Zn3S2Se in I-4m2 by DFT (r2SCAN) -> cell parameter a 3.874 angstrom, c 16.45 angstrom, volumetric mass density 4.564 g/cc, mean nearest-neighbour distance 2.359 angstrom, minimum first-shell coordination distance d<sub>min</sub> of Zn 2.345 angstrom, maximum distance from Zn to its first-shell neighbors 2.430 angstrom
copper manganese antimonide CuMnSb in I-4m2 by DFT (PBE) -> cell parameter a 4.321 angstrom, c 6.056 angstrom, volumetric mass density 7.058 g/cc, mean nearest-neighbour distance 2.638 angstrom
Sr2RhO4 in I4/mmm, at 9 GPa by DFT (PBE) -> cell parameter a 3.849 angstrom, c 12.47 angstrom, volumetric mass density 6.153 g/cc, mean nearest-neighbour distance 2.085 angstrom, minimum first-shell coordination distance d<sub>min</sub> of Rh 1.924 angstrom, maximum distance from Rh to its first-shell neighbors 2.040 angstrom; vs lab value: Sr2RhO4 (K2MgF4 type, I4/mmm) at ambient pressure: a = 3.85, c = 12.9 Å
Fe3Co3Pt2 in Pmmm, +2.25% uniaxial strain along [100] by DFT (PBEsol) -> cell parameter a 3.692 angstrom, length of lattice vector b 3.611 angstrom, c 7.285 angstrom, volumetric mass density 12.56 g/cc, mean nearest-neighbour distance 2.547 angstrom, minimum first-shell coordination distance d<sub>min</sub> of Pt 2.553 angstrom
Pt<sub>2</sub>NiPdGe<sub>2</sub>Si<sub>2</sub> in Pm by DFT (PBEsol) -> cell parameter a 5.492 angstrom, length of lattice vector b 3.553 angstrom, c 6.049 angstrom, volumetric mass density 10.64 g/cc, mean nearest-neighbour distance 2.401 angstrom, lattice angle β of the conventional cell 90.10 deg
indium gallium arsenide InGa<sub>2</sub>As<sub>3</sub> in I-4m2, +1.6% (001) biaxial strain by DFT (PBEsol) -> cell parameter a 4.164 angstrom, c 17.20 angstrom, volumetric mass density 5.334 g/cc, mean nearest-neighbour distance 2.506 angstrom, minimum first-shell coordination distance d<sub>min</sub> of As 2.482 angstrom, maximum distance from As to its first-shell neighbors 2.616 angstrom
Nb<sub>4</sub>CN<sub>3</sub> in Pmm2, at 12 GPa by DFT (PBE) -> cell parameter a 2.947 angstrom, length of lattice vector b 5.680 angstrom, c 5.094 angstrom, volumetric mass density 8.290 g/cc, mean nearest-neighbour distance 2.207 angstrom, minimum first-shell coordination distance d<sub>min</sub> of Nb 2.201 angstrom
intermetallic Ni<sub>2</sub>Ga in P6<sub>3</sub>/mmc by DFT (PBE) -> cell parameter a 4.053 angstrom, c 5.036 angstrom, volumetric mass density 8.674 g/cc, mean nearest-neighbour distance 2.399 angstrom; vs lab value: a = 3.99, c = 4.97 Å (B8)
w-aluminium nitride by DFT (PBEsol) -> cell parameter a 3.115 angstrom, c 4.989 angstrom, volumetric mass density 3.248 g/cc, mean nearest-neighbour distance 1.893 angstrom, shortest distance between aluminum and a neighbouring atom 1.893 angstrom; vs lab value: a = 3.114, c = 4.986 Å (2H), density = 3.25 g/cm³ (wurtzite, 300 K)
GeSi<sub>5</sub>N<sub>8</sub> in I-4 by DFT (LDA) -> cell parameter a 6.455 angstrom, c 6.501 angstrom, volumetric mass density 3.986 g/cc, mean nearest-neighbour distance 1.738 angstrom
Ti2GaAl in Pmmm, -2% biaxial strain in the (001) plane by DFT (PBE) -> cell parameter a 2.768 angstrom, length of lattice vector b 3.949 angstrom, c 5.732 angstrom, volumetric mass density 5.100 g/cc, mean nearest-neighbour distance 2.768 angstrom, minimum first-shell coordination distance d<sub>min</sub> of Ga 2.768 angstrom
HfZrTiSe6, sheet by DFT (PBE) -> cell parameter a 3.712 angstrom, length of lattice vector b 19.27 angstrom, mean nearest-neighbour distance 2.628 angstrom, out-of-plane distance between the outermost atoms 3.219 angstrom, minimum first-shell coordination distance d<sub>min</sub> of Hf 2.659 angstrom, maximum distance from Hf to its first-shell neighbors 2.698 angstrom